Simulation summary

According to r2SCAN, a two-dimensional (2D) nanosheet of Hg6TeS3Se2 (+0.8% biaxial strain in its plane) has an electron effective mass of 0.24 m₀.
At the HSE06+D3 level, C4H12Br4FeAs (F-43m) (+4.5% shear strain between [001] and [110]) (remark: doubtful: the result may have an error that comes from the set-up or the analysis) shows an electron effective mass of 3.37 m₀.
According to rVV10, AsOF (Cc, #9) (at 4 GPa) (remark: doubtful) has an electron effective mass of 0.70 m₀.
According to r2SCAN, CsBH2F2 (P-4m2, #115) (Pmm2 order with 67% unlike pairs) has an electron effective mass of 0.85 m₀.
According to HSE06, Cs2H2Te (C2/c, #15) (+1% biaxial strain in the (010) plane) has an electron effective mass of 0.59 m₀.
At the r2SCAN level, yttrium niobate (YNbO4) (P-4m2, #115) (remark: doubtful) shows an electron effective mass of 0.69 m₀.
According to r2SCAN, Pb2MgSn2Te5 (R-3m, #166) has an electron effective mass of 0.15 m₀.
At the LDA level, LiBaBiICl5 (P1, #1) shows an electron effective mass of 0.72 m₀.
At the HSE06 level, CsNa2AsSe4 (I-42m, #121) shows an electron effective mass of 0.76 m₀.
According to PBEsol, ScHf2NbO8 (I-4m2, #119) has an electron effective mass of 1.13 m₀.
At the PBEsol level, BaAl2HfO6 (R32) shows an electron effective mass of 0.54 m₀.
At the HSE06 level, α-quartz germanium oxide (+1.5% uniaxial strain along [1-100], other dimensions held) shows an electron effective mass of 0.42 m₀.